Computed values

We ran r2SCAN with HSE06 band edges on an As dopant on an O site (AsO) in zircon-type HfSiO₄ (remark: a charge may not be stable; the host's gap may be too narrow; this method missed its lab check) and found that its (2+/+) charge transition level above the VBM is 2.74 eV and its (2+/+) charge transition level below the CBM is 4.51 eV.
We ran HSE06 on a Li dopant on a Ga site adjacent to a Li dopant on a Ga site (LiGa–LiGa) in β-Ga₂O₃ (lowest-energy configuration for each charge state) (remark: the pair may not be bound; its two charges lie on unlike sites or axes; not checked against measurements) and found that its (−/3−) charge transition level above the VBM is 2.18 eV, its pressure coefficient of ε(-1/-3) − EV is -2 meV/GPa and its d[EC − ε(-1/-3)]/dP is 49 meV/GPa.
We ran DD-RSH-CAM on Al on Ba's site in tetragonal BaTiO3 (space group P4mm) (remark: the perfect host is probably unstable at 0 K; this method missed its lab check) and found that its (+/0) charge transition level above the VBM is 3.65 eV and its (+/0) charge transition level below the CBM is 0.70 eV.
We ran DD-RSH-CAM on a Cl interstitial (Clᵢ) in hexagonal BN (remark: a lower state may be missing; this method missed its lab check) and found that its (+/0) charge transition level above the VBM is 1.94 eV, its (+/0) charge transition level below the CBM is 4.79 eV, its (0/−) charge transition level above the VBM is 2.51 eV and its (0/−) charge transition level below the CBM is 4.22 eV.
We ran rev-vdW-DF2 on Au adatom on free-standing monolayer 2H-MoTe₂ (remark: such values missed their lab check) and found that its (+/0) charge transition level above the VBM is 0.04 eV, its (+/0) charge transition level below the CBM is 1.07 eV, its Fermi-level position of the +1/0 charge-state transition, with the vacuum level as zero is -5.04 eV, its (0/−) charge transition level above the VBM is 0.86 eV, its (0/−) charge transition level below the CBM is 0.25 eV and its Fermi-level position of the 0/-1 charge-state transition, with the vacuum level as zero is -4.22 eV.
We ran r2SCAN+rVV10 on Sb on Ga's site in free-standing monolayer GaS (remark: such values missed their lab check) and found that its (2+/+) charge transition level above the VBM is 0.10 eV, its (2+/+) charge transition level below the CBM is 2.70 eV, its Fermi-level position of the +2/+1 charge-state transition, with the vacuum level as zero is -6.39 eV, its (+/0) charge transition level above the VBM is 0.77 eV, its (+/0) charge transition level below the CBM is 2.04 eV and its Fermi-level position of the +1/0 charge-state transition, with the vacuum level as zero is -5.73 eV.
We ran r2SCAN on Se on O's site in α-quartz SiO2 (space group P3221) (net spin 1 μB at charge -1 and 0 μB at charge -2, in a metastable form at charge -2) (remark: one charge is never the lowest (negative U); it has rearranged away from the named sites; one charge would lose its carrier to a band; this method missed its lab check) and found that its (−/2−) charge transition level above the VBM is 6.70 eV and its (−/2−) charge transition level below the CBM is -0.09 eV.
We ran HISS on Ru on Al's site in alpha-Al2O3 (space group R-3c) (net spin 1 μB at charge -2 and 2 μB at charge -3, in a metastable form at charge -2) (remark: one charge is never the lowest (negative U); this method missed its lab check) and found that its (2−/3−) charge transition level above the VBM is 8.04 eV and its (2−/3−) charge transition level below the CBM is 1.41 eV.
We ran PBEsol on r2SCAN geometries on a single Mg impurity in organosilicate low-k glass (SiCOH) with one methyl group for each three Si (mean over the most stable site of each cell) (remark: not checked against measurements; the glass is a bond-switching model) and found that its (2+/0) charge transition level above the VBM is 2.98 eV.
We ran DD-r2SCAN on interstitial Cu in monoclinic HfO2 (space group P21/c) (in its lowest form at each charge) (remark: not checked against measurements) and found that its (2+/+) charge transition level above the VBM is 3.05 eV, its pressure coefficient of ε(+2/+1) − EV is -5 meV/GPa and its d[EC − ε(+2/+1)]/dP is 12 meV/GPa.
When N on O's site in amorphous InGaZnO4 of low density (5.24 g/cm³) (at an O site originally bonded to Zn at 2.00 Å, In at 2.04 Å, In at 2.05 Å) is calculated with HSE06 (remark: a learned potential made the glass; not checked against measurements, and a related check on crystals missed; one site in one model), the (+/−) charge transition level above the VBM is 1.74 eV.
We ran r2SCAN+rVV10 on Y on Hf's site in free-standing monolayer 1T-HfS2 (remark: a shallow level, mostly set by the cell's size; depends on the cell's size; such values missed their lab check) and found that its (0/−) charge transition level above the VBM is 0.22 eV, its (0/−) charge transition level below the CBM is 1.40 eV and its Fermi-level position of the 0/-1 charge-state transition, with the vacuum level as zero is -6.49 eV.
We ran DD-RSH-CAM on a H interstitial (Hᵢ) in MgO (magnesium oxide) (remark: the host's gap may be too wide; this method missed its lab check) and found that its (+/−) charge transition level above the VBM is 6.26 eV and its (+/−) charge transition level below the CBM is 2.27 eV.
When a Mn dopant on a Si site (MnSi) in 4H-SiC (lowest-energy configuration for each charge state) is calculated with DD-r2SCAN (remark: its two charges lie on unlike sites or axes; not checked against measurements), the (0/−) charge transition level above the VBM is 1.80 eV, the pressure coefficient of ε(0/-1) − EV is 13 meV/GPa and the d[EC − ε(0/-1)]/dP is -10 meV/GPa.
When a Bi dopant on a Ti site (BiTi) in anatase TiO₂ is calculated with HSE06 (remark: spin-orbit coupling matters here, and is left out; the host's gap is unsure; this method missed its lab check), the (+/−) charge transition level above the VBM is 2.62 eV and the (+/−) charge transition level below the CBM is 1.06 eV.
We ran HISS on Pt on Ga's site in CuAu-I ordered InGaAs2 (space group P-4m2) (net spin 1 μB at charge 0 and 0 μB at charge -1) (remark: this method missed its lab check) and found that its (0/−) charge transition level above the VBM is 0.59 eV and its (0/−) charge transition level below the CBM is 0.36 eV.
When one Cd interstitial in carbon-doped oxide (SiCOH) with one in four bridges being CH₂ (mean over the most stable site of each cell) is calculated with PBEsol on r2SCAN geometries (remark: not checked against measurements; the glass is a bond-switching model), the (2+/+) charge transition level above the VBM is 0.84 eV and the (+/0) charge transition level above the VBM is 1.09 eV.
We ran DD-RSH-CAM on P on Si's site in β-Si3N4 (space group P63/m) (remark: this method missed its lab check) and found that its (+/−) charge transition level above the VBM is 4.74 eV, its (+/−) charge transition level below the CBM is 2.14 eV, its (−/3−) charge transition level above the VBM is 5.69 eV and its (−/3−) charge transition level below the CBM is 1.19 eV.
We ran HSE06 on Ru on Al's site in InAl7N8 (space group Cm) (an ordered alloy, on the 4b site with 4 N neighbours at a mean 1.90 Å) (remark: less sure for a partly filled d or f shell; the host's gap may be too narrow) and found that its (−/2−) charge transition level above the VBM is 4.14 eV and its (−/2−) charge transition level below the CBM is 0.41 eV.
When an extra Co atom in amorphous TiO2 (mean over cells' lowest sites) is calculated with HSE06 on r2SCAN geometries (remark: not checked against measurements; a learned potential made the glass), the (3+/2+) charge transition level above the VBM is 1.46 eV.
When a P interstitial (Pᵢ) in ScAl₇N₈ (scandium aluminum nitride) (space group Cm) (ordered phase of the alloy) is calculated with G₀W₀@r2SCAN + r2SCAN relaxation energies (remark: a lower state may be missing; the guest may have taken a host atom's site; an unsure finite-size correction; the host's gap may be too narrow; not converged with the cell's size; not checked against measurements), the (5+/3+) charge transition level above the VBM is 1.41 eV.
We ran r2SCAN+rVV10+SOC on nitrogen interstitial embedded in the layer of an unsupported 1T-SnSe₂ monolayer (remark: the same atoms are lower as another defect; such values missed their lab check) and found that its (0/−) charge transition level above the VBM is 0.75 eV, its (0/−) charge transition level below the CBM is 0.32 eV and its Fermi-level position of the 0/-1 charge-state transition, with the vacuum level as zero is -5.54 eV.
When a C interstitial (Cᵢ) in In₄AsP₃ (space group P4̄3m) (ordered phase of the alloy) is calculated with DD-RSH-CAM (remark: a charge may not be stable; a lower state may be missing; this method missed its lab check), the (2+/+) charge transition level above the VBM is 0.29 eV and the (2+/+) charge transition level below the CBM is 0.88 eV.
We ran r2SCAN+rVV10+SOC on free-standing 2H-WSe₂ monolayer with Bi at the W site (remark: such values missed their lab check) and found that its (+/0) charge transition level above the VBM is -0.14 eV, its (+/0) charge transition level below the CBM is 1.55 eV, its Fermi-level position of the +1/0 charge-state transition, with the vacuum level as zero is -5.23 eV, its (0/−) charge transition level above the VBM is 0.69 eV, its (0/−) charge transition level below the CBM is 0.73 eV and its Fermi-level position of the 0/-1 charge-state transition, with the vacuum level as zero is -4.40 eV.